First-principles data

MnCu₄C₂S₂ in P1̄, No. 2 was studied in r2SCAN+rVV10, where its density equals 5.09 g/cm³, its energy above competing phases equals 74 meV/atom, its cohesive energy equals 4.86 eV/atom and its states at Fermi level equals 0.27 per eV per atom. Mg₉Au₁₀Sc₉Si₈S₃₆ in P1, No. 1 (spin-restricted) was studied in r2SCAN+rVV10, where its formation energy equals -1.26 eV/atom. Within r2SCAN meta-GGA, TaWC₂ in P6₃/mmc, No. 194 is found to have a magnetic moment of 0.00 μB/atom. Within r2SCAN+rVV10, Ag2CdSnTe4 in I-42m is found to have a magnetic moment of 0.00 μB/atom. HfSiF8 in Cccm was studied in r2SCAN+rVV10, where its magnetic moment equals 0.00 μB/atom. Y₅AsP₃ in R3m, No. 160 was studied in HSE06 hybrid DFT, where its calculated band gap equals 0.00 eV. Within r2SCAN meta-GGA, GaMoO₄ in C2/m, No. 12 is found to have a magnetic moment of 0.00 μB/atom. LaAu₂InO₄ in R3, No. 146 was studied in r2SCAN meta-GGA, where its volume equals 16.4 Å³/atom.